the aqueous conversion of [Cu(SO4)(OH)(H2O)3]⁻ (square pyramidal, doublet, ligand bound by 1 sulfuryl O) to [Cu(SO4)(OH)(H2O)2]⁻ (square pyramidal, doublet, ligand bound by 2 sulfuryl O), balanced by liquid water; ligand, in any protonation state: sulfate by ωB97M-V/SMD//B3LYP-D4 with no outer waters (remark: not checked against measurements) -> ΔG°(25 °C) -2.6 kJ/mol
a-SiC:H with 42 at.% H (modeled as Si40C44H60), reaction Si-C + H2 → Si-H + H-C of one molecule with one Si-C bond, at one 1.97 Å bond picked for a low transition state, with the attacked Si bonded to 3 C and 1 Si, and the leaving C to 2 H and 2 Si at angles of 103°, 110° and 130° to the bond, in the product by r²SCAN+rVV10 (remark: the glass is a bond-switching model) -> q_Bader(attacked Si) 2.06 e, leaving C Bader charge -0.72 e, Bader charge on the attacking H atom of the molecule -0.65 e, Bader charge of the transferred hydrogen -0.04 e